Simulation summary

compound  symmetry  case  method  peak relaxation-time-normalized power factor at 300 K [×10¹⁰ W/(m K² s)]  peak relaxation-time-normalized power factor at 600 K [×10¹⁰ W/(m K² s)]  peak relaxation-time-normalized power factor at 900 K [×10¹⁰ W/(m K² s)]
C12H8O14Sr2  P-1  holes  r2SCAN+SOC  7.2  8.4  7.3
Ca2 Hf1 O6 Zr1  No. 14  electron carriers  r2SCAN+SOC  13  39  63